DFT results

With optB88-vdW//r²SCAN+rVV10, we obtain for the reaction Ru(chd)(CO)3 → Ru(chd)(CO)2* + CO* (Ru(chd)(CO)3 = tricarbonyl(1,3-cyclohexadiene)ruthenium) at a full inhibitor layer of 3-hexyne (bound by hexyne → C6H9* + ½ H2; 3.2 per nm²), less one molecule per cell, on bare Ru(0001) (1.57 nm² cell) (remark: not checked against measurements; other bonds change too; the inhibitors move aside, over an unknown barrier) a ΔE, separated reactants → adsorbed products of -2.01 eV.
Calculations on the reaction HfCp(NMe2)3 → Hf(C5H5)(NMe2)2* + NMe2* (HfCp(NMe2)3 = (cyclopentadienyl)tris(dimethylamido)hafnium) at a full inhibitor layer of pyrrole (bound by pyrrole → C4H4N* + ½ H2; 4.0 per nm²) on pristine Cu(111) (surface cell area 1.48 nm²) with optB88-vdW//r²SCAN+rVV10 (remark: not checked against measurements; a product has no bond to the surface, and might desorb; the inhibitors move aside, over an unknown barrier) yield a ΔE, separated reactants → adsorbed products of -1.04 eV.